Simulation summary

With PBE0-D3(BJ)//ωB97X-D3(BJ), we obtain for the gas-phase dissociative ionization e⁻ + GaMePh → GaPh + CH3⁺ + 2 e⁻ (remark: not checked against measurements) a thermochemical threshold E$_{th}$(0 K) of 11.43 eV. With ωB97M-V//ωB97X-D3(BJ), we obtain for the splitting of a free MoOF$_{4}$ molecule into neutral MoF$_{4}$ and O fragments (remark: not checked against measurements; unsure, as CCSD(T) disagrees) a BDE at 0 K of 5.57 eV. With ωB97M-V//ωB97X-D3(BJ), we obtain for the gas-phase ion-pair formation e⁻ + AlMe3(PMe3) → AlMe3⁻ + PMe3⁺ + e⁻ (remark: not checked against measurements) a thermochemical threshold E$_{th}$(0 K) of 8.85 eV. With one-shot HSE06 on r2SCAN+rVV10 orbitals and geometries, we obtain for a freestanding (001)-oriented HfO$_{2}$ thin film 6 cation layers thick, cut from the ferroelectric orthorhombic Pca2_1 phase (polar axis c, 1×2 cell, with 2 × (OH⁻ added on the positive face and H⁺ added on the negative face), doped with 2 La for Hf and 1 O vacancy per 52 Å² cell, dopants in the outermost cation layer at the polarization's negative face) (remark: not checked against measurements; includes a lasting rearrangement of the host) a reaction energy for La doping that consumes hexagonal La$_{2}$O$_{3}$ and yields monoclinic HfO$_{2}$ of -0.887 eV per La. Calculations on Mo in place of one Si atom 3.1 Å below the Si-terminated PtSi(011) surface (axes b < a < c, Mo relaxes off the site) with rev-vdW-DF2 (remark: a host atom moved far off its site) yield a Mo z-coordinate relative to the top atoms of the clean slab (positive towards vacuum) of -2.17 angstrom, an off-site displacement of Mo of 1.16 angstrom, a closest molybdenum–silicon contact distance of 2.49 angstrom, a closest molybdenum–platinum contact distance of 2.63 angstrom, a q$_{Bader}$(Mo) of 0.66 e and a maximum host-atom displacement Δr$_{max}$ of 1.39 angstrom. Calculations on a free-standing (110) film of 2 cation layers cut from tetragonal (P42/nmc) Hf0.5Zr0.5O2 (indexed on a 3.6 × 3.6 × 5.2 Å cell, Hf and Zr in alternate planes, in-plane lattice relaxed, with areas as cut, bare, held to its symmetry) with r2SCAN+rVV10 (remark: not checked against measurements; the film left that phase as it relaxed, and what it became depends on the search) yield an effective coordination number (ECoN) of cation layer 1, counted from the surface (average of the two surfaces) of 5.8. With optB88-vdW//rev-vdW-DF2, we obtain for *CH$_{3}$NH → *CH$_{2}$NH + *H on the Co/Si-terminated CoSi$_{2}$(110) facet (remark: the same calculation in rev-vdW-DF2 missed its lab check) an E$_{a}$ from the adsorbed reactant of 1.07 eV. With r2SCAN+rVV10, we obtain for perovskite CaTiO3 with 1 Y for Ca and 1 Al for Ti in 8 formula units (one quasi-random cell, stress-free, space group P1, pseudocubic axes a ≤ b ≤ c) (remark: not checked against measurements; the cell is polar, so this may be a frozen ferroelectric's response; includes local shifts around the defects) a P$_{ion}$ (formal charges) of 5.8 μC/cm2. Calculations on CuAu3 (Pm-3m) (r2SCAN structure) with PBEsol + Boltzmann transport with a constant mean free path (remark: not checked against measurements) yield a three-axis average of the transverse orbital MR at a field-mean free path product of 100 T nm of 3.1 %, a three-axis average of the transverse orbital MR at a field-mean free path product of 1000 T nm of 55 %, an orbital LMR at B × MFP = 100 T nm (mean of three axes) of 0.64 % and an orbital LMR at B × MFP = 1000 T nm (mean of three axes) of 12 %. Calculations on Y(C$_{6}$H$_{4}$O$_{2}$)(H$_{2}$O)$_{7}$⁺ (aq) (capped square antiprismatic, singlet, ligand bound by 2 phenolic O; ligand, in any protonation state: catecholate) with B3LYP-D4/C-PCM with no outer waters yield an O–H distance for the bond involving the most positive hydrogen atom of 0.970 angstrom, a ZPE of 670.0 kJ/mol and a coordination number of Y of 9. Calculations on an O atom (bonded to 3 In and 1 Ga; 3.60 Å from the defect) at interstitial H (charge +1; as a hydroxyl; nearest metals In at 2.6 Å, In at 2.7 Å, In at 2.7 Å, In at 3.0 Å and Ga at 3.0 Å) in amorphous ternary oxide containing indium and gallium in a mole ratio of 1 to 1 with HSE06 on r2SCAN geometries (remark: such values missed their lab check; a learned potential made the glass; includes a lasting rearrangement of the glass) yield a ¹⁷O QCC (C_Q) of -3.39 MHz. With PBE0-D3(BJ)//ωB97X-D3(BJ), we obtain for the unimolecular gas-phase decomposition of W(CO)$_{5}$(NH$_{3}$) to W(CO)$_{5}$ + NH$_{3}$ (remark: not checked against measurements) a BDE at 0 K of 1.43 eV.